DFT results

Task: estimate the HSE06 result for ZrO2 in the polar orthorhombic Pca2_1 structure with Al replacing 6.25% and Sc replacing 6.25% of the cations, charge-balanced by vacancies on 3.12% of the O sites (stress-free, one quasi-random Zr28Al2Sc2O62 cell) (remark: not checked against measurements; the polar phase is strongly distorted; a more distorted form of the stress-free polar phase is lower).
Answer: ⟨ε_∞⟩ 4.50

Task: estimate the r²SCAN+rVV10 result for P42/nmc tetragonal HfO2, Ca on 3.12% of cation sites, compensating O vacancies on 1.56% of O sites (clamped to the polar phase's (111) plane at +1% biaxial strain, in its own lowest orientation, one quasi-random Hf31CaO63 cell) (remark: not checked against measurements; the tetragonal cell is distorted, and is tetragonal only on average).
Answer: ⟨ε_∞⟩ 4.67

Q: What does r²SCAN+rVV10 give for HfO2:Pb (Pca2₁, 6.25% cation-site substitution, 3.12% of O sites vacant for charge balance) (stress-free, one quasi-random Hf30Pb2O62 cell) (remark: not checked against measurements)?
A: The ⟨ε_∞⟩ is 4.87.

Q: What does r²SCAN+rVV10 give for the tetragonal polymorph of Hf0.5Zr0.5O2 (P42/nmc) with 12.5% of its cation sites taken by Al and 12.5% by Ta (stress-free, one quasi-random Hf12Zr12Al4Ta4O64 cell) (remark: not checked against measurements; the tetragonal cell is distorted, and is tetragonal only on average)?
A: The ⟨ε_∞⟩ is 4.76.

Q: What does LDA give for tetragonal (P42/nmc) Hf0.5Zr0.5O2 with Y on 6.25% of the cation sites, Ga on 6.25% of the cation sites and compensating vacancies on 3.12% of the O sites (stress-free, one quasi-random Hf14Zr14Y2Ga2O62 cell) (remark: not checked against measurements; the cell is held, and may deform if free)?
A: The ⟨ε_∞⟩ is 5.22.

Task: estimate the PBEsol result for Y/Nb co-substituted Pca2₁ HfO2 (Y on 6.25% of cation sites, Nb on 6.25% of cation sites) (stress-free, one quasi-random Hf28Y2Nb2O64 cell) (remark: not checked against measurements).
Answer: ⟨ε_∞⟩ 5.23

Task: estimate the LDA result for HfO2:Ba,Nb (3.12 and 6.25 cat%, respectively) in the monoclinic P21/c phase (stress-free, one quasi-random Hf29Nb2BaO64 cell) (remark: not checked against measurements).
Answer: ⟨ε_∞⟩ 5.14

Q: What does r²SCAN+rVV10 give for P21/c Hf0.5Zr0.5O2 with 9.38% of the cations replaced by Ca, charge-balanced by O vacancies at 4.69% site concentration (stress-free, one quasi-random Zr15Hf14Ca3O61 cell) (remark: not checked against measurements)?
A: The ⟨ε_∞⟩ is 4.53.